Simulation summary

rev-vdW-DF2 gives TaI2 adsorbed on Al-terminated Al3Ta(110) a nearest-neighbour distance from adsorbate Ta to surface Ta of 2.67 Å, a d<sub>min</sub>(Ta–Al), adsorbate Ta to surface Al of 2.81 Å and a Ta–I bond length in the adsorbate of 2.74 Å.